At the r²SCAN level, a random solid solution of SrZrxRu1−xO3 (x = 0.25) in Pnma shows a mean nearest-neighbor Zr–O bond distance of 2.07 Å and a mean nearest-neighbor Ru–O bond distance of 2.00 Å. According to r²SCAN+rVV10, a random solid solution of Mo(Se1−xSx)2 (x = 0.75) in P63/mmc has a mean nearest-neighbor Mo–Se bond distance of 2.52 Å and a mean nearest-neighbor Mo–S bond distance of 2.40 Å. According to r²SCAN, a random solid solution of (GaxAl1−x)2O3 (x = 0.896) in C2/m has a mean nearest-neighbor Ga–O bond distance of 1.93 Å and a mean nearest-neighbor Al–O bond distance of 1.89 Å. At the r²SCAN level, a random solid solution of HfxTi1−xN (x = 0.5) in Fm-3m shows a mean nearest-neighbor Hf–N bond distance of 2.21 Å and a mean nearest-neighbor Ti–N bond distance of 2.19 Å. At the r²SCAN+U level, a random solid solution of BaNixCo1−xO3 (x = 0.25) in P63/mmc shows a mean nearest-neighbor Ni–O bond distance of 1.87 Å and a mean nearest-neighbor Co–O bond distance of 1.88 Å. At the r²SCAN level, a random solid solution of Ti0.7Mn2.3AlC in Pm-3m shows a mean nearest-neighbor Ti–C bond distance of 2.07 Å and a mean nearest-neighbor Mn–C bond distance of 1.99 Å. At the r²SCAN level, a random solid solution of Au1−xPtx (x = 0.746) in Fm-3m shows an average first-neighbour Au–Au interatomic distance of 2.82 Å, a mean nearest-neighbor Au–Pt bond distance of 2.83 Å and an average first-neighbour Pt–Pt interatomic distance of 2.81 Å. At the r²SCAN+rVV10 level, a random solid solution of GexZn1−xTe (x = 0.867) in R3m shows a mean nearest-neighbor Ge–Te bond distance of 2.81 Å and a mean nearest-neighbor Zn–Te bond distance of 2.61 Å. At the r²SCAN level, a random solid solution of Ba2Sn0.889Zr0.111O4 in I4/mmm shows a mean nearest-neighbor Sn–O bond distance of 2.08 Å and a mean nearest-neighbor Zr–O bond distance of 2.10 Å. At the r²SCAN level, a random alloy of Pd0.746Ag0.254 in Fm-3m shows an average first-neighbour Pd–Pd interatomic distance of 2.79 Å, a mean nearest-neighbor Pd–Ag bond distance of 2.81 Å and an average first-neighbour Ag–Ag interatomic distance of 2.81 Å. At the r²SCAN level, a random alloy of Sr0.762Ba0.238TiO3 in Pm-3m shows a mean nearest-neighbor Sr–O bond distance of 2.78 Å and a mean nearest-neighbor Ba–O bond distance of 2.81 Å. At the r²SCAN+rVV10 level, a random solid solution of InxAl1−xAs (x = 0.889) in F-43m shows a mean nearest-neighbor In–As bond distance of 2.63 Å and a mean nearest-neighbor Al–As bond distance of 2.48 Å.